We ran rev-vdW-DF2 on solid Gd(C11H21Si2)3 (C11H21Si2 has SMILES C[Si](C)(C)c1cc[c-]([Si](C)(C)C)c1) (molecular crystal, space group P21/c, Z = 4 in the primitive cell, hypothetical structure based on the Y analogue) and found that its mean Gd-C bond length is 2.723 Å, its shortest intermolecular C-H contact is 2.69 Å, its shortest intermolecular H-H contact is 2.26 Å and its shortest intermolecular C-C contact is 3.48 Å.